Calculated properties

crystal  symmetry  system  method  remark  ¹⁷O Fermi contact term [MHz]  anisotropic part b of the ¹⁷O hyperfine interaction (A∥ = a_iso + 2b) [MHz]  ¹⁷O CQ [MHz]  local spin population from Voronoi analysis [electrons]
HfO2  Pca2_1, #29  Al_{Hf}-Va_{O} complex, charge +2, spin 1/2, on the O site with 4 Hf at a mean 2.18 Å, about C1 symmetry, nucleus: O with 3 Hf at 2.05 to 2.25 Å, 2.62 Å from the atom with the most spin  PBEsol on HSE06 geometries  the electron may be partly the host's own  -11.0  -13.7  1.74  0.086